With r²SCAN+rVV10, we obtain for the francium thallium iodide FrTlI₂ (No. 166) an average Bader volume of Fr of 46.8 Å^3, an average Bader volume of Tl of 35.2 Å^3 and an average Bader volume of I of 57.0 Å^3.